DFT results

| Crystal | Symmetry | Theory | Result |
|---|---|---|---|
| ScPdIn2 | I4/mmm | r2SCAN | mean Bader atomic volume of scandium 11.9 Å^3; mean Bader atomic volume of palladium 21.2 Å^3; mean Bader atomic volume of indium 23.8 Å^3 |
| Fr3PuF7 | Cm, no. 8 | r2SCAN+U | mean Bader atomic volume of francium 41.4 Å^3; mean Bader atomic volume of plutonium 15.8 Å^3; mean Bader atomic volume of fluorine 17.3 Å^3 |
| CaYPd5As2 | P4/mmm, no. 123 | r2SCAN | mean Bader atomic volume of calcium 11.9 Å^3; mean Bader atomic volume of yttrium 15.7 Å^3; mean Bader atomic volume of palladium 19.4 Å^3; mean Bader atomic volume of arsenic 18.1 Å^3 |
| Na2PbNpS4 | P2/m | r2SCAN | mean Bader atomic volume of sodium 9.8 Å^3; mean Bader atomic volume of lead 24.1 Å^3; mean Bader atomic volume of neptunium 19.5 Å^3; mean Bader atomic volume of sulfur 32.7 Å^3 |
| Ti3Cu4Sn4 | Immm | r2SCAN | mean Bader atomic volume of titanium 13.0 Å^3; mean Bader atomic volume of copper 14.7 Å^3; mean Bader atomic volume of tin 23.9 Å^3 |
| Ta6CrFe5 | Cmmm, no. 65 | r2SCAN | mean Bader atomic volume of tantalum 14.8 Å^3; mean Bader atomic volume of chromium 13.1 Å^3; mean Bader atomic volume of iron 14.1 Å^3 |
| Ca2Au3Ga2 | Cmcm, no. 63 | r2SCAN | mean Bader atomic volume of calcium 14.0 Å^3; mean Bader atomic volume of gold 29.3 Å^3; mean Bader atomic volume of gallium 17.0 Å^3 |
| Y3Cu3Ga8 | C2/m, no. 12 | r2SCAN | mean Bader atomic volume of yttrium 15.6 Å^3; mean Bader atomic volume of copper 16.4 Å^3; mean Bader atomic volume of gallium 18.6 Å^3 |
| La2FeGaO6 | P21/c, no. 14 | r2SCAN+U | mean Bader atomic volume of lanthanum 17.4 Å^3; mean Bader atomic volume of iron 7.3 Å^3; mean Bader atomic volume of gallium 6.8 Å^3; mean Bader atomic volume of oxygen 12.0 Å^3 |
| Pt6Ga8Al | R-3, no. 148 | r2SCAN | mean Bader atomic volume of platinum 22.3 Å^3; mean Bader atomic volume of gallium 13.1 Å^3; mean Bader atomic volume of aluminum 5.8 Å^3 |
| Sr3AsCl3 | Pm-3m, no. 221 | r2SCAN+rVV10 | mean Bader atomic volume of strontium 19.7 Å^3; mean Bader atomic volume of arsenic 45.2 Å^3; mean Bader atomic volume of chlorine 37.5 Å^3 |
| Sc5NiIn2 | Pbam, no. 55 | r2SCAN | mean Bader atomic volume of scandium 13.7 Å^3; mean Bader atomic volume of nickel 30.6 Å^3; mean Bader atomic volume of indium 36.4 Å^3 |
| Ni9Zn2Sb | P4/mmm | r2SCAN | mean Bader atomic volume of nickel 11.3 Å^3; mean Bader atomic volume of zinc 10.6 Å^3; mean Bader atomic volume of antimony 15.7 Å^3 |
| CaScBi2 | R-3m | r2SCAN+rVV10 | mean Bader atomic volume of calcium 15.4 Å^3; mean Bader atomic volume of scandium 12.9 Å^3; mean Bader atomic volume of bismuth 45.8 Å^3 |
| RbKFe2P2 | P4mm, no. 99 | r2SCAN+rVV10 | mean Bader atomic volume of rubidium 39.8 Å^3; mean Bader atomic volume of potassium 42.9 Å^3; mean Bader atomic volume of iron 12.2 Å^3; mean Bader atomic volume of phosphorus 28.2 Å^3 |
| K4VF6 | R-3c | r2SCAN+U | mean Bader atomic volume of potassium 19.1 Å^3; mean Bader atomic volume of vanadium 9.9 Å^3; mean Bader atomic volume of fluorine 15.9 Å^3 |